First-principles data

polar orthorhombic (space group No. 29) HfO₂ with Ca on 3.12% of cation sites, compensating V_O on 1.56% and uncompensated V_O on 1.56% of O sites, at zero stress, single quasirandom Hf₃₁CaO₆₂ supercell without domain walls, tensor axes: 1 long axis, 3 along P (P = 0 in fluorite) by r2SCAN (remark: not checked against measurements) -> elastic constant C11 369 GPa, elastic constant C22 391 GPa, elastic constant C33 389 GPa, elastic constant C23 129 GPa, elastic constant C13 111 GPa, elastic constant C12 144 GPa
Sr,W-codoped polar orthorhombic ZrO₂ (Pca2₁) with 6.25% Sr and 6.25% W on the cation sites, at zero stress, single quasirandom Zr₂₈Sr₂W₂O₆₄ supercell without domain walls, tensor axes: 1 long axis, 3 along P (P = 0 in fluorite) by r2SCAN (remark: not checked against measurements) -> elastic constant C11 204 GPa, elastic constant C22 330 GPa, elastic constant C33 328 GPa, elastic constant C23 99 GPa, elastic constant C13 47 GPa, elastic constant C12 71 GPa